Computed values

cubic yttrium oxide, v_Y–N_O center, charge +1, spin 1/2, on the Y site with 6 O at a mean 2.28 Å, about C1 symmetry, nucleus: Y with 6 O at 2.22 to 2.44 Å and 1 N at 2.94 Å, 2.94 Å from the atom with the most spin / PBEsol on HSE06 geometries (remark: the isotropic part lacks core polarization) / ⁸⁹Y isotropic hyperfine coupling constant 0.12 MHz / ⁸⁹Y dipolar hyperfine coupling constant T (A∥ = A_iso + 2T) -0.32 MHz